Simulation summary

We ran HSE06 on Va_B in c-BN (charge 0, spin 3/2, about Td symmetry, nucleus: B with 4 N at 1.56 Å, 2.97 Å from the atom with the most spin, mean of 6 alike) and found that its ¹¹B quadrupolar coupling constant CQ is -0.03 MHz and its net spin within the atom's Voronoi cell is 0.000 electrons.
We ran r2SCAN on HSE06 geometries on the (B_Si–As_Si) defect complex in alpha-quartz SiO2 (charge +1, spin 1/2, about C1 symmetry, nucleus: B with 4 O at 1.38 to 1.51 Å, part of the defect, 1.49 Å from the atom with the most spin) (remark: HSE06, which gave the structure, may spread the hole too far) and found that its ¹¹B quadrupolar coupling constant CQ is -1.17 MHz and its net spin within the atom's Voronoi cell is -0.017 electrons.
We ran r2SCAN on HSE06 geometries on B on C's site next to F on C's site in 4H-SiC (space group P63mc) (4H polytype, charge +1, spin 1/2, on the quasi-cubic site of C and the quasi-cubic site of C, about C1 symmetry, nucleus: B with 4 Si at 1.87 to 1.96 Å, part of the defect, 4.9 Å from the atom with the most spin) (remark: this charge is never the stable one) and found that its ¹¹B quadrupolar coupling constant CQ is 0.57 MHz and its net spin within the atom's Voronoi cell is 0.013 electrons.
When the (C_Si–B_Si) defect complex in beta-Si3N4 (space group P63/m, No. 176) (charge +1, spin 1, about Cs symmetry, nucleus: B with 4 N at 1.55 to 1.61 Å, part of the defect, 1.61 Å from the atom with the most spin) is calculated with HSE06, the ¹¹B quadrupolar coupling constant CQ is 1.01 MHz, the quadrupole asymmetry parameter is 0.15, the net spin within the atom's Voronoi cell is -0.018 electrons, the s-orbital spin population in the atom's PAW sphere is -0.007 electrons and the local p-channel spin population (PAW-sphere projection) is -0.020 electrons.